DFT results

## Cu in Fm-3m, free-standing 3.1 nm thick (111) film, 15 atomic layers, with 9 N atoms/nm² adsorbed in an ordered layer on the top face
DFT (r2SCAN) results
remark: the adsorbed layer is unstable against desorbing as molecules
adsorption height of N relative to the highest film atom: 0.99 Å
shortest N–Cu adsorbate–substrate distance: 1.81 Å

## Ir in Fm$\bar{3}$m, freestanding 1.11-nm-thick (111)-oriented thin film, thickness: 5 atomic layers, adsorbate: N (ordered, top side only), coverage: 7.8 atoms/nm²
DFT (r2SCAN) results
remark: the adsorbed layer is unstable against desorbing as molecules
adsorption height of N relative to the highest film atom: 1.15 Å
shortest N–Ir adsorbate–substrate distance: 1.92 Å